Computed values

Al2Ga3N2P3(010) surface in No. 8, t_film = 3.6 Å; hybrid DFT (HSE06); VBM depth below vacuum 6.36 eV
HfSSe in No. 12, ultrathin sheet, number of layers: 5; mTASK; VBM depth below vacuum 6.23 eV
yttrium scandium antimonide (YScSb2), (001)-oriented slab, around 8 Å thick, {110} surface in the parent cubic setting, substitutional As on the outermost Sb sites; DFT (PBEsol); VBM depth below vacuum 3.74 eV
ordered In0.6Al0.4P(010) surface in No. 8, t_film = 8.1 Å; DFT (r2SCAN); VBM depth below vacuum 5.70 eV
GeP, sheet; TASK; VBM depth below vacuum 5.90 eV
alpha-ZrI2, ultrathin sheet, number of layers: 2; DFT (r2SCAN); VBM depth below vacuum 4.18 eV
CaCs2Cl2I2(100) surface in No. 139, t_film = 13.5 Å; DFT (PBEsol); VBM depth below vacuum 5.35 eV
CsO3Br(11-20) surface in No. 160, t_film = 6.4 Å; MS1; VBM depth below vacuum 6.50 eV
Pb3TeO4I2(010) surface in No. 38, t_film = 11.4 Å; DFT-LDA; VBM depth below vacuum 6.60 eV
NiSrTeO6(11-20) surface in No. 149, t_film = 5.0 Å; DFT (PBEsol); VBM depth below vacuum 6.34 eV
gallium aluminum phosphide (GaAl2P3) in No. 157, (10-10) facet, t_film = 11.6 Å; r2SCAN+D3(BJ)-ATM; VBM depth below vacuum 5.89 eV
KGeVCl6(11-20) surface in No. 149, t_film = 6.5 Å; DFT-LDA; VBM depth below vacuum 5.41 eV